Simulation summary

| Formula | Symmetry | System | Theory | Calculated band gap E$_{g}$ [eV] | experiment |
|---|---|---|---|---|---|
| luzonite-type InGa$_{3}$P$_{4}$ | - | - | HSE06 | 2.06 | - |
| CaZrN$_{2}$ | R$\bar{3}$m | - | DD-RSH-CAM+SOC | 1.51 | - |
| Zn4SeSPo2 | I-4 | +3% uniaxial strain along [110] | HSEsol | 1.20 | - |
| MgHgZnCdTe$_{4}$ | Cm | -3% biaxial strain in the (010) plane | DD-PBE0 | 1.29 | - |
| Ag2ZnSnS4 | I-42m | -0.5% biaxial strain in the (110) plane | RS-DDH | 1.43 | - |
| InAlPAs | R3m | -0.5% biaxial strain in the (0001) plane | MS2 | 1.67 | - |
| YScGaN$_{3}$ | P3m1 | +1.5% uniaxial strain along [1-100] | TASK | 1.68 | - |
| GeZr3O8 | I-42m | - | r2SCANh | 5.49 | - |
| chalcopyrite ZnSnAs$_{2}$ | I$\bar{4}$2d | -2.4% uniaxial strain along [001] | evGW0@r2SCAN | 0.60 | unstrained ZnSnAs2 (chalcopyrite, I-42d): band gap 0.73 eV (300 K) |
| GaSeCl | P2$_{1}$/m | - | LDA | 1.86 | - |
| Sb$_{2}$Se$_{2}$Te | R3m | -1.2% uniaxial strain along [1-100] | r2SCAN+rVV10 | 0.52 | - |
| TaN | I4$_{1}$md | +2.4% biaxial strain in the (001) plane | evGW0@PBEsol | 0.99 | unstrained TaN (ε, hexagonal, P-62m): band gap 0 eV (a metal, no gap) |
| SrMg$_{2}$Zr$_{3}$N$_{6}$ | C2/m | - | HSE06 | 1.75 | - |
| KCuSe | P6$_{3}$/mmc | - | OFR2 | 0.42 | - |
| LaGe | Pnma | on the lattice of ZrGe | HSE06 | 0.00 | - |
| beta-SeO$_{2}$ | - | -1.6% biaxial strain in the (001) plane | HSE06+D3(BJ) | 5.36 | - |
| PbMgSSe | C2/m | - | PBEsol | 1.14 | - |
| lime (CaO) | - | +5.4% shear strain between [110] and [001] | B3LYP | 5.54 | unstrained CaO (rocksalt, Fm-3m): band gap 6.9 eV |
| Sn2Ge3Se2Te3 | R3m | - | HSE06 | 0.40 | - |
| Sc2TiN2 | R-3m | on the lattice of Sc2ZrN2 | HSE03+SOC | 0.00 | - |
| TlNbO$_{4}$ | P2/c | - | WC | 2.12 | - |
| Cl | Cmce | at 8 GPa | LDA (VWN) | 2.26 | - |
| delafossite AgInO2 | R-3m | -1.6% biaxial strain in the (11-20) plane | HSE06 | 1.69 | unstrained AgInO2 (R-3m): band gap 2.0 eV |
| Pb2SnSTeSe | Imm2 | - | LDA | 0.00 | - |